{"compound": "CdZn₄S₄Se (112̄0) surface", "space_group": "No. 160", "system": "film 5.9 angstroms in thickness", "method": "DFT-PBEsol", "remark": "doubtful: it includes the strain energy of another functional's geometry", "surface energy [J/m2]": 0.50}